compound; space group; system; method; electron affinity [eV]; measured
alpha-Al2O3; R-3c; (0001) surface, 4.3 Å film; GGA-PBEsol; 2.16; Al2O3 (amorphous): electron affinity = 3 eV